{"formula": "amorphous In-Ga-Zn oxide (In:Ga:Zn = 5:1:3)", "case": "metal atom (of those within 4 Å) whose 1s level changes most at an O vacancy (charge +2)", "xc": "r2SCAN ΔSCF", "remark": "not checked against measurements; a learned potential made the glass; most sites include a lasting rearrangement of the glass", "scatter (1σ) of the core-level Zn 2p binding-energy shift (over 13 sites where that is Zn) [eV]": 0.54}
{"formula": "amorphous oxide of In and Zn in the atomic ratio 1:3", "case": "metal atom (of those within 4 Å) whose 1s level changes most at an O vacancy (charge +2)", "xc": "HSE06 ΔSCF on r2SCAN geometries", "remark": "not checked against measurements; a learned potential made the glass; some sites include a lasting rearrangement of the glass", "scatter (1σ) of the core-level Zn 2p binding-energy shift (over 31 sites where that is Zn) [eV]": 0.29}
{"formula": "amorphous 3:2:1 indium-gallium-zinc oxide", "case": "metal atom (of those within 4 Å) whose 1s level changes most at an O vacancy (charge +2)", "xc": "r2SCAN ΔSCF", "remark": "not checked against measurements; a learned potential made the glass; most sites include a lasting rearrangement of the glass", "scatter (1σ) of the core-level Zn 2p binding-energy shift (over 9 sites where that is Zn) [eV]": 0.43}
{"formula": "amorphous In-Ga-Zn oxide (In:Ga:Zn = 2:1:3)", "case": "metal with a share of the trapped electrons at interstitial H (charge -1; with two electrons trapped on metals)", "xc": "r2SCAN ΔSCF", "remark": "not checked against measurements; a learned potential made the glass; most sites may ionize in a larger cell; some sites include a lasting rearrangement of the glass; most sites are probably less stable than at charge +1", "scatter (1σ) of the core-level Zn 2p binding-energy shift (over 12 sites where that is Zn) [eV]": 0.24}